DFT results

compound & space group & case & method & remark & result \\
\hline
rock-salt magnesia & - & Ti–F defect pair (Ti_Mg–F_O), in its lowest form at each charge & r2SCAN meta-GGA & the pair may not be bound; not checked against measurements & ε(2+/+) − Ev 3.52 eV; pressure dependence of the (+2/+1) level above EV, d(ET − EV)/dP -5 meV/GPa; rate of change with pressure of EC − ET for the (+2/+1) level 66 meV/GPa \\
H-covered Ge(100)-p(2×1) with all dimers doubly occupied (one H per dimer Ge) & - & C atom (in C6H14N; bonded to H, N and 2 C; one of 2 alike) of the adsorbed product of the step Ge-H* + SiH3(NiPr2) → Ge-NiPr2* + SiH4, coverage 0.78 per nm² & r²SCAN+rVV10 & the product may have lower forms & length of the C–H bond 1.09 Å; length of the C–N bond 1.46 Å; d(C–C) 1.53 Å; z coordinate relative to the highest non-hydrogen atom of the slab without adsorbate 3.0 Å \\
Si on Ga's site near the interface of amorphous Al2O3 on amorphous InGaZnO4 & - & 0.3 Å into the amorphous InGaZnO4 from interface 2, at a site bonded to 5 O & r2SCAN meta-GGA & one site in one model; the glass itself may hold the carrier; involves a charge at which the stack's own anions bond to each other; not converged with the cell's size; an unsure charge correction; the same calculation in HSE06 missed its lab check & thermodynamic charge-state transition energy (+3/+1) measured from the valence band top of amorphous InGaZnO4 0.19 eV \\
ZrSi2 & Cmcm & Mo migration by the vacancy mechanism, on Zr's site, paired with a vacancy of Zr, axes c < a < b & RPBE on r²SCAN geometries & not checked against measurements; an upper bound; activation energies built on it missed their lab check & activation energy for migration in the [100] direction 4.44 eV; upper-bound migration barrier for diffusion in the (010) plane 4.62 eV; upper limit on the migration energy for diffusion in all three dimensions 5.53 eV; energy of the highest solute–vacancy exchange transition state above the lowest-energy solute–vacancy pair 4.01 eV \\
surface reaction H2O* → OH* + H* on aluminum-terminated D023-ZrAl3(110) & - & - & r²SCAN+rVV10//rev-vdW-DF2 & not checked against measurements & ΔE of reaction with adsorbates at infinite separation -1.45 eV \\
zinc-blende GaP & F-43m & P on Ga's site, charge -1, spin 1/2, about C3v symmetry, nucleus: Ga with 4 P at 2.35 to 2.37 Å, 3.99 Å from the atom with the most spin, mean of 6 alike & PBEsol on HSE06 geometries & - & Voronoi spin population of the atom 0.008 electrons \\
an Al vacancy near the interface of pseudomorphic Al0.25Ga0.75N on GaN(0001) & - & 1.6 Å into the Al0.25Ga0.75N from interface 1, the Ga face, (0001), of GaN against Al0.25Ga0.75N, at a site bonded to 4 N & HISS & one site in one model; a metastable level in HSE06; the defect moves or rebonds away from this site; the same calculation in HSE06 missed its lab check & +3/+2 CTL relative to the GaN VBM 1.61 eV \\
reaction Al(acac)I* → Al(acac)* + I* on Al/Cu-terminated θ-CuAl2(101) & - & acac: acetylacetonate & rev-vdW-DF2 & this method puts whole depositions too far uphill & ΔE of reaction with adsorbates at infinite separation 0.37 eV \\
two GaSe-type AlTe layers stacked antiparallel in the AbbA CbbC sequence & - & sites lettered from the bottom, anions in capitals & r²SCAN+rVV10 & - & interlayer separation measured between the facing planes of atoms 3.607 Å; interlayer shear mode frequency in the rigid-layer approximation 12.4 cm-1; rigid-layer breathing mode frequency 22.1 cm-1 \\
Hf0.75Zr0.25O2:Ti (Pca2₁, Ti on 6.25% of cation sites) & - & stress-free, one quasi-random Hf23Zr7Ti2O64 cell & r²SCAN+rVV10 & - & average volume per cation 33.00 Å³; d_polar, anion average, referenced to fluorite sites 0.284 Å \\
slab model of the monoclinic ZrO2 (001) surface (P21/c, free-standing, 6 cation layers) & - & with 3 H2O taken up on each face per 27 Å² cell & one-shot HSE06 on r²SCAN+rVV10 orbitals and geometries & not checked against measurements & E − E_ref (ref.: bulk monoclinic P21/c with isolated H2O at 0 K) -50.6 meV per cation \\
alpha-quartz SiO2 & P3221 & P on Si's site next to Zr on Si's site, charge 0, spin 1/2, about C1 symmetry, nucleus: Zr with 5 O at 1.92 to 2.76 Å, part of the defect, 3.15 Å from the atom with the most spin & HSE06 hybrid DFT & this charge is never the stable one; the isotropic part lacks core polarization & b(⁹¹Zr) (axial hf coupling, A∥ = a + 2b) 0.27 MHz \\